DFT results

interstitial C at the asymmetric 48.9° grain boundary (1 -4 0)/(-10 -2 7) (Σ51) in bcc Mo, site ranked 90 of 123 from the most stable by a learned potential, 0.81 solute atoms per nm² | DFT (r2SCAN) | smallest distance between an carbon atom and any molybdenum atom: 1.97 Å | Bader charge qB of the C impurity: -1.55 e | volume of the C solute's Voronoi cell: 9.0 Å3